Calculated properties

[r2SCAN+rVV10] K2Sb2Se6U (space group #12): formation energy from the elements = -1.00 eV/atom
[r2SCAN meta-GGA] InNi5P (space group #123): formation energy from the elements = -0.33 eV/atom